Simulation summary

CuTiZr in I4mm, #107 by r2SCAN meta-GGA → states at the Fermi level 0.49 per eV per atom